Computed values

Formula; Space group; Case; Method; Remark; Result
WMo2O6; P42/mnm; (001) surface, 12.1 Å film; r²SCAN; -; "nearest-neighbor distance averaged over all atoms 1.954 angstrom; height difference between the highest and lowest nuclei in the film 10.93 angstrom; minimum nearest-neighbour distance 1.884 angstrom"
Ba2BiNbO6; C2/m; (010) surface, 12.0 Å film; HSE06; -; "nearest-neighbor distance averaged over all atoms 2.102 angstrom; height difference between the highest and lowest nuclei in the film 11.43 angstrom; minimum nearest-neighbour distance 1.811 angstrom"
Zn2Au2Pd(10-11) surface; R-3m; 10.8 Å thick film; r²SCAN; -; "nearest-neighbor distance averaged over all atoms 2.588 angstrom; height difference between the highest and lowest nuclei in the film 9.775 angstrom; minimum nearest-neighbour distance 2.540 angstrom"
SrLaCo; Cmcm; (001) surface, 9.8 Å film; r²SCAN; -; "nearest-neighbor distance averaged over all atoms 2.778 angstrom; height difference between the highest and lowest nuclei in the film 8.649 angstrom; minimum nearest-neighbour distance 2.332 angstrom"
ZrPd2Cu; -; (100) film, about 8 Å thick ({110} on the underlying tetragonal axes), with Ag for the outermost Cu; PBEsol; -; "nearest-neighbor distance averaged over all atoms 2.728 angstrom; thickness between the outermost atoms 6.465 angstrom; shortest interatomic distance between a substituted site and the remainder of the film 2.866 angstrom"
Nb2TaTiN4(110) surface; P4mm; 8.6 Å thick film; r²SCAN; -; "nearest-neighbor distance averaged over all atoms 2.120 angstrom; height difference between the highest and lowest nuclei in the film 7.128 angstrom; minimum nearest-neighbour distance 1.991 angstrom"
ScPd5Ag2; I4/mmm; (100) surface, 8.0 Å film; r²SCAN; -; "nearest-neighbor distance averaged over all atoms 2.735 angstrom; height difference between the highest and lowest nuclei in the film 6.156 angstrom; minimum nearest-neighbour distance 2.678 angstrom"
AuSc4Se3(010) surface; P2/c; 7.7 Å thick film; r²SCAN; -; "nearest-neighbor distance averaged over all atoms 2.659 angstrom; height difference between the highest and lowest nuclei in the film 6.182 angstrom; minimum nearest-neighbour distance 2.611 angstrom"
ZnSr2Ba(110) surface; P4mm; 5.7 Å thick film; r²SCAN; -; "nearest-neighbor distance averaged over all atoms 3.450 angstrom; height difference between the highest and lowest nuclei in the film 3.116 angstrom; minimum nearest-neighbour distance 3.167 angstrom"
W3Mo2Ni; Amm2; (010) surface, 6.4 Å film; r²SCAN; -; "nearest-neighbor distance averaged over all atoms 2.517 angstrom; height difference between the highest and lowest nuclei in the film 4.707 angstrom; minimum nearest-neighbour distance 2.440 angstrom"
TiGa2; -; (001) film, about 12 Å thick, with In for the outermost Ga; PBEsol; -; "nearest-neighbor distance averaged over all atoms 2.684 angstrom; thickness between the outermost atoms 11.04 angstrom; shortest interatomic distance between a substituted site and the remainder of the film 2.830 angstrom"
MnCrVGe(110) surface; F-43m; 6.1 Å thick film; r²SCAN; doubtful; "nearest-neighbor distance averaged over all atoms 2.513 angstrom; height difference between the highest and lowest nuclei in the film 4.593 angstrom; minimum nearest-neighbour distance 2.503 angstrom"
IrY2Ge(010) surface; P21/m; 8.2 Å thick film; r²SCAN; -; "nearest-neighbor distance averaged over all atoms 2.671 angstrom; height difference between the highest and lowest nuclei in the film 6.357 angstrom; minimum nearest-neighbour distance 2.480 angstrom"
IrPTe(010) surface; Pmn21; 9.8 Å thick film; r²SCAN; -; "nearest-neighbor distance averaged over all atoms 2.420 angstrom; height difference between the highest and lowest nuclei in the film 9.462 angstrom; minimum nearest-neighbour distance 2.303 angstrom"
Al5IrFe4(110) surface; P4/mmm; 8.2 Å thick film; PBEsol; -; "nearest-neighbor distance averaged over all atoms 2.476 angstrom; height difference between the highest and lowest nuclei in the film 6.571 angstrom; minimum nearest-neighbour distance 2.446 angstrom"
In8Mg; -; slab cut parallel to the (001) plane, ~10 Å thick, outermost In replaced by Cd; PBEsol; -; "nearest-neighbor distance averaged over all atoms 3.112 angstrom; thickness between the outermost atoms 7.325 angstrom; shortest interatomic distance between a substituted site and the remainder of the film 3.136 angstrom"